* C8H14F3PS (space group P-1): r2SCAN+rVV10 average Bader charge of C 0.01 e, average Bader charge of H 0.03 e, average Bader charge of P 2.53 e, average Bader charge of S -1.04 e, average Bader charge of F -0.67 e
* Mg2SiS4 (space group I-42m): r²SCAN hydrostatic pressure coefficient of the energy gap -28.8 meV/GPa, computed hydrostatic deformation potential of the gap (dE_g/dlnV) 1.13 eV, bulk modulus (K) 39.0 GPa